## monoclinic YAl3N4 (Cm, No. 8), Sc at the Y position, alloy with an ordered atomic arrangement
r2SCAN results
remark: this charge state isn't settled
nearest-neighbour distance dNN of Sc (neighbour: N), charge +1: 2.01 Å
magnitude of the Sc displacement from its lattice site for defect charge +1: 0.04 Å